Calculated properties

According to GGA-PBEsol, K₄InI₃Br₂ (C2/m) (remark: without LO-TO splitting) has a top zone-centre optical mode of 127 cm^-1.
According to PET-MAD-S 1.6 (machine-learned potential), ordered In₀.₅Al₀.₅As₀.₇₅Sb₀.₂₅ (R3m) (remark: without LO-TO splitting) has a top zone-centre optical mode of 372 cm^-1.